Calculated properties

When LaCuSb [P-6m2, #187] is calculated with r2SCAN, the DOS(EF) is 0.73 per eV per atom.
We ran r2SCAN on IrAu4Zn5 [P4/mmm, #123] and found that its DOS(EF) is 0.24 per eV per atom.
We ran r2SCAN on YHfGe [I4/mmm, #139] and found that its DOS(EF) is 0.66 per eV per atom.
We ran r2SCAN on SrFe2Rh3 [P6/mmm, #191] and found that its DOS(EF) is 0.61 per eV per atom.
We ran r2SCAN on LaMg3Si2 [C2/m, #12] and found that its DOS(EF) is 0.26 per eV per atom.
We ran r2SCAN on NiAu5Ga4 [C2/m] and found that its DOS(EF) is 0.35 per eV per atom.
When CaNi4SbP2 [P4/mmm] is calculated with r2SCAN, the DOS(EF) is 0.65 per eV per atom.
When WAl12 [Im-3] is calculated with r2SCAN, the DOS(EF) is 0.27 per eV per atom.
When CrPtGa [Cm, #8] is calculated with r2SCAN, the DOS(EF) is 0.32 per eV per atom.
When VSiTe [P4/nmm, #129] is calculated with r²SCAN+rVV10, the DOS(EF) is 0.63 per eV per atom.
We ran r2SCAN on Y2ScPt4Ga3 [P-4m2] and found that its DOS(EF) is 0.56 per eV per atom.
We ran r²SCAN+rVV10 on BaCa3Ni [Pmn2_1, #31] and found that its DOS(EF) is 0.64 per eV per atom.
When Mg5Pt4Au [P4/mmm] is calculated with r2SCAN, the DOS(EF) is 0.22 per eV per atom.
We ran r2SCAN on LaRhAs2 [R-3m, #166] and found that its DOS(EF) is 0.046 per eV per atom.
We ran r2SCAN on ScMgNiRu [F-43m, #216] and found that its DOS(EF) is 0.57 per eV per atom.
When Ca2LaZn2In2 [R-3m, #166] is calculated with r2SCAN, the DOS(EF) is 0.37 per eV per atom.
When TaPd2 [Immm, #71] is calculated with r2SCAN, the DOS(EF) is 0.57 per eV per atom.
When AuCu3-type YTl3 [Pm-3m, #221] is calculated with r2SCAN, the DOS(EF) is 0.49 per eV per atom.
When Pd3Sb [I4/mmm, #139] is calculated with r2SCAN, the DOS(EF) is 0.26 per eV per atom.
We ran r2SCAN on Pt4Sn12Bi [Im-3, #204] and found that its DOS(EF) is 0.59 per eV per atom.
When Mn6Ga2C [P4/mmm, #123] is calculated with r2SCAN, the DOS(EF) is 0.50 per eV per atom.
When Na3Ce3GeS8 [R-3m, #166] is calculated with r²SCAN+rVV10, the DOS(EF) is 1.00 per eV per atom.
We ran r2SCAN on Ca2MgAl [Fm-3m, #225] and found that its DOS(EF) is 0.48 per eV per atom.
We ran r2SCAN on TaV5C3 [C2/m] and found that its DOS(EF) is 0.65 per eV per atom.